Q: What does DFT (LDA) give for 2H-tantalum disulfide (space group P63/mmc, no. 194)?
A: The density of states within about 0.2 eV of the Fermi level is 0.753 states/eV per atom.

Task: estimate the DFT-PBEsol result for the (11-20) surface plane of hexagonal tungsten mononitride (space group P-6m2, no. 187) (film thickness 5.7 Å) (remark: doubtful).
Answer: density of states within about 0.2 eV of the Fermi level 0.364 states/eV per atom

Task: estimate the DFT-r2SCAN result for the (110) surface plane of platinum nickel silicide PtNiSi2 (space group P4mm, no. 99) (film thickness 4.6 Å) (remark: doubtful: the cells may differ in a second way, such as a distortion that only some of them made, so their differences needn't come from the stated change).
Answer: density of states within about 0.2 eV of the Fermi level 0.214 states/eV per atom

Q: What does DFT-PBE give for the (11-20) surface plane of C1 Nb1 P1 Ta1 (space group P-6m2, no. 187) (film thickness 8.1 Å) (remark: doubtful: the cells may differ in a second way, such as a distortion that only some of them made, so their differences needn't come from the stated change)?
A: The density of states within about 0.2 eV of the Fermi level is 0.395 states/eV per atom.

Q: What does vdW-DF-cx give for the (110) surface of Ru2ZnGe (space group P4/mmm) (6.3 Å film)?
A: The density of states within about 0.2 eV of the Fermi level is 1.225 states/eV per atom.

Task: estimate the DFT-r2SCAN result for the (100) surface plane of intermetallic TiCd (space group P4/nmm, no. 129) (film thickness 8.6 Å).
Answer: density of states within about 0.2 eV of the Fermi level 0.949 states/eV per atom

Q: What does DFT-PBE give for the (101) surface plane of tetrataenite (NiFe) (film thickness 4.1 Å)?
A: The density of states within about 0.2 eV of the Fermi level is 1.148 states/eV per atom, the spin polarisation near the Fermi level is -70.80 % and the largest spin moment on one atom is 2.894 μB.

Q: What does DFT (LDA) give for the (110) surface of MgAg2Cd (space group Fm-3m) (7.0 Å film) (remark: doubtful)?
A: The density of states within about 0.2 eV of the Fermi level is 0.432 states/eV per atom.

Q: What does DFT (LDA) give for the (10-11) surface plane of dicalcium nitride (space group R-3m, no. 166) (film thickness 9.1 Å)?
A: The density of states within about 0.2 eV of the Fermi level is 0.380 states/eV per atom.

Q: What does DFT-r2SCAN give for the (100) surface plane of intermetallic WPtPd (space group Imm2, no. 44) (film thickness 5.5 Å)?
A: The density of states within about 0.2 eV of the Fermi level is 0.471 states/eV per atom.

Task: estimate the DFT-PBE result for the (100) surface plane of ordered W0.6Mo0.4 (space group C2/m, no. 12) (film thickness 6.5 Å).
Answer: density of states within about 0.2 eV of the Fermi level 1.009 states/eV per atom

Task: estimate the DFT (LDA) result for a sheet of Fe1 Mn1 S1 Se1 (space group Pmm2, no. 25) (2 monolayers) (remark: doubtful: the cells may be in different spin or electronic states, so their differences needn't come from the stated change).
Answer: density of states within about 0.2 eV of the Fermi level 0.742 states/eV per atom, spin polarisation near the Fermi level 60.16 % and largest spin moment on one atom 2.855 μB

Q: What does DFT (LDA) give for the (11-20) surface plane of hcp silver (film thickness 4.4 Å) (remark: doubtful)?
A: The density of states within about 0.2 eV of the Fermi level is 0.315 states/eV per atom.

Task: estimate the DFT-PBEsol result for the hafnium vanadium selenide HfVSe4 (space group P2/m, no. 10).
Answer: density of states within about 0.2 eV of the Fermi level 0.451 states/eV per atom, spin polarisation near the Fermi level 69.80 % and largest spin moment on one atom 1.491 μB

Q: What does DFT-r2SCAN give for the (11-20) surface of NiAs-type PtSn (space group P63/mmc) (4.1 Å film)?
A: The density of states within about 0.2 eV of the Fermi level is 0.512 states/eV per atom.

Task: estimate the DFT-r2SCAN result for a (0001) film of ruthenium (~9 Å thick).
Answer: density of states within about 0.2 eV of the Fermi level 1.225 states/eV per atom

Task: estimate the DFT-PBE result for the niobium tungsten silicide NbW2Si6 (space group Fmmm, no. 69).
Answer: density of states within about 0.2 eV of the Fermi level 0.272 states/eV per atom

Task: estimate the DFT-PBE result for the (11-20) surface of delafossite PdCoO2 (space group R-3m) (5.7 Å film).
Answer: density of states within about 0.2 eV of the Fermi level 0.694 states/eV per atom

Task: estimate the DFT-PBEsol result for the (110) surface plane of intermetallic Fe2CoAl (space group P4/mmm, no. 123) (film thickness 7.7 Å).
Answer: density of states within about 0.2 eV of the Fermi level 1.045 states/eV per atom, spin polarisation near the Fermi level -58.42 % and largest spin moment on one atom 2.411 μB

Q: What does DFT-PBEsol give for LaHg2 (space group P6/mmm)?
A: The density of states within about 0.2 eV of the Fermi level is 0.685 states/eV per atom and the mean Fermi velocity is 5.563 10⁵ m/s.

Q: What does DFT-PBE give for the (100) surface of PdPtGeSi (space group Pmn21) (7.1 Å film)?
A: The density of states within about 0.2 eV of the Fermi level is 0.391 states/eV per atom.

Q: What does PBE+rVV10L give for a sheet of ZrSnS2Se2 (space group P2/m) (2 layers) (remark: doubtful)?
A: The density of states within about 0.2 eV of the Fermi level is 0.141 states/eV per atom.

Task: estimate the optB88-vdW result for the (11-20) surface plane of C2 Mo1 Si1 (space group P63mc, no. 186) (film thickness 4.7 Å).
Answer: density of states within about 0.2 eV of the Fermi level 0.398 states/eV per atom

Task: estimate the DFT-r2SCAN result for C1 Ge4 Pb1 Si3 Sn1 (space group Cm, no. 8).
Answer: density of states within about 0.2 eV of the Fermi level 0.115 states/eV per atom